[r²SCAN+rVV10] dihafnium sulfide (P6_3/mmc), (10-10) face: surface energy = 2.08 J/m²
[r²SCAN+rVV10] Fe2C (Pnnm), (120) surface: surface energy = 2.46 J/m²
[DFT (r2SCAN)] Fe3Co4Ga (R-3m), (12-38) face: surface energy = 2.77 J/m²
[DFT (r2SCAN)] Ba4In2O7 (P21/c), (100) surface: surface energy = 0.54 J/m²
[r²SCAN+rVV10] CrO(PO4) (Pnma), (001) face: surface energy = 0.80 J/m²
[DFT (r2SCAN)] Zr5Si3 (I4/mcm), (411) surface: surface energy = 1.94 J/m²
[r²SCAN+D4] Bi4TeSe2 (R-3m), (10-17) face: surface energy = 0.46 J/m²
[DFT (r2SCAN)] distrontium cerium oxide (Pbam), (010) face: surface energy = 0.97 J/m²
[r²SCAN+rVV10] MgHg2CdTe4 (I-42m), (001) face: surface energy = 0.23 J/m²
[DFT (r2SCAN)] Co7Ni2 (Cmcm), (001) face: surface energy = 2.21 J/m²
[DFT (r2SCAN)] Ag2Mo3Te3O16 (C2), (010) face (remark: may be polar): surface energy = 0.38 J/m²
[DFT (r2SCAN)] Ba6ThO8 (Fm-3m), (210) face: surface energy = 0.69 J/m²
[DFT (r2SCAN)] Sc6SbSe4 (Cmcm), (130) face: surface energy = 0.61 J/m²
[r²SCAN+rVV10] AlSnF5 (Immm), (130) face: surface energy = 0.33 J/m²
[DFT (r2SCAN)] Sr2LaAgF8 (I4/mmm), (112) face: surface energy = 0.44 J/m²
[r²SCAN+rVV10] ordered In0.75Ga0.25Sb (P-43m), (311) face: surface energy = 0.50 J/m²
[DFT (r2SCAN)] ScHf (Pmma), (111) surface: surface energy = 1.63 J/m²
[DFT (r2SCAN)] Os3Ge7 (Im-3m), (111) face (remark: perhaps lowered by a distortion): surface energy = 1.21 J/m²
[r²SCAN+D4] 1T-zirconium(IV) selenide (P-3m1), (0001) face: surface energy = 0.12 J/m²
[r²SCAN+rVV10] ordered Mg0.25Cd0.75Se (I-42m), (110) face: surface energy = 0.52 J/m²
[r²SCAN+rVV10] Ag2BeSiS4 (I-4), (101) face: surface energy = 0.63 J/m²
[DFT (r2SCAN)] Ti6ON5 (C2/m), (10-1) face: surface energy = 1.51 J/m²
[r²SCAN+rVV10] AsTeSe (C2/m), (11-2) face: surface energy = 0.26 J/m²
[DFT (r2SCAN)] Mn8Rh (I4/mmm), (101) face: surface energy = 1.80 J/m²